Computed values

According to r2SCAN+rVV10, the etch step *TaCl3 + *Cl → TaCl4(g) (the Ta is an adatom, and takes Cl from the terrace) on Cl-covered Ta(110) (4.9 Cl atoms per nm² on the terrace) (1.23 nm² supercell) (remark: the open-shell product is less sure) has a zero-point correction to the reaction energy (to the separated products) of -0.03 eV.

At the ωB97M-V//PBE0-D3(BJ) level, the gas-phase reaction La(OiPr)3 → LaH(OiPr)2 + Me2CO (remark: not checked against measurements) shows a reaction enthalpy at 298 K of 228.5 kJ/mol, a Gibbs energy of reaction at 298 K and 1 bar of 176 kJ/mol, a Gibbs energy of reaction at 500 K and 1 bar of 137 kJ/mol and a Gibbs energy of reaction at 700 K and 1 bar of 99 kJ/mol.

According to r²SCAN, the (501)[010] STGB in β-Sn (remark: this method missed its lab check; r2SCAN puts another bulk phase lower; a lower structure may exist; may depend on the cell's size; sensitive to the k-points) has a grain boundary energy of 0.186 J/m² and an excess volume per area of 0.05 Å.

At the TASK on r2SCAN geometries level, F-doped In2O3 (Ia-3, 4.17% of O sites substituted, 1.9×10²¹ cm⁻³) (periodic charge-neutral doping, pristine r2SCAN lattice constants, SOC not included) (remark: not checked against measurements) shows a Fermi level above the conduction band edge (undoped host with as many electrons in rigid bands) of 1.593 eV and a density of states at the Fermi level (undoped host with as many electrons in rigid bands) of 2.4e+21 per eV per cm³.

At the r²SCAN level, Co substituting for W at the (110) stacking fault in tetragonal WSi2 (#139) (one half-crystal displaced by 1/4[1-11] relative to the other) shows a magnetic moment of Co (far from the fault) of 1.33 μB.

At the r²SCAN level, O at an interstitial site in amorphous In-Zn oxide (In:Zn = 1:2 at. ratio) (at a site where it relaxes in charge state 0 to a peroxide ion, with O–Zn bonds of 2.04, 2.05 and 2.11 Å on one O and 2.01 and 2.02 Å on the other) (remark: a learned potential made the glass; not checked against measurements, and a related check on crystals missed; the RPA puts such levels lower in energy; one site in one model; in a larger cell the conduction band may take its electrons) shows a transition level below conduction band (0/-2) of 0.14 eV.

According to RPBE-D3//r2SCAN+rVV10, MeCHO adsorbed on 4H-SiC(0001), with one OH on each top Si atom (undissociated, 1.02 molecules/nm²) (remark: not checked against measurements; an idealized termination) has an adsorption energy (negative if bound) of -0.26 eV.

According to ωB97M-V/SMD//B3LYP-D4, the first transition state in the aqueous cleavage of the Ge-Si bond of Ge(OH)2F-SiH3 (a cluster model of SiGe) by HF (3 further explicit waters, etchant at 1 mol/L, associative path; at this point: Ge-F forms and 2 H transfers) has a Ge-Si Wiberg bond order (bond to the leaving group) of 0.91, an intrinsic atomic orbital charge on the central Ge of 1.37 e, an intrinsic atomic orbital charge on the leaving Si of 0.46 e and a Ge-F Wiberg bond order (forming bond) of 0.14.

According to harmonic transition-state theory on RPBE//rev-vdW-DF2, the ligand-elimination step Ru(OH)* + H* → Ru* + H2O* on Ru(10-11) (remark: the saddle is only one stage's, and another may be higher; DFT didn't follow the whole path) has a log10 of the forward rate constant in s⁻¹ (200 °C, per site at unit coverages) of -3.2, a log10 of the forward rate constant in s⁻¹ (300 °C, per site at unit coverages) of -0.4, a log10 of the forward rate constant in s⁻¹ (400 °C, per site at unit coverages) of 1.5 and a log10 of the backward rate constant in s⁻¹ (300 °C, per site at unit coverages) of 9.3.

At the r²SCAN level, an H atom (of a hydroxyl; nearest O at 0.976 and 1.90 Å; its O has In at 2.14 Å (which has 6 O), In at 2.17 Å (6 O)) at interstitial H (charge -1; as a hydroxyl; nearest metals In at 2.5 Å, In at 2.8 Å, In at 2.8 Å, In at 3.1 Å and In at 3.4 Å) in amorphous In-Zn mixed oxide with a molar In-to-Zn ratio of 2:1 (remark: such values missed their lab check, which had only other elements; a learned potential made the glass; metals trap two of the electrons, and in HSE06 such forms are almost never as stable as charge +1; includes a lasting rearrangement of the glass) shows a quadrupole coupling C_Q of ²H of 0.262 MHz and a field-gradient asymmetry η of 0.05.

According to r2SCAN+rVV10, coherently strained Co on Cu(100) has a biaxial misfit strain (positive if stretched) (against fcc (100) at the same volume per atom) of 2.3 %.

According to r²SCAN, Re at the Σ17 (530)[001] symmetric tilt grain boundary in bcc Mo (one solute atom per 0.87 nm²) (remark: only its sign was checked against measurements) has a Rice-Wang change in the work of separation per solute atom (negative if embrittling) (solute at its most stable site on either fracture surface) of 0.28 eV and a change in the work of separation per area (solute at its most stable site on either fracture surface) of 0.05 J/m².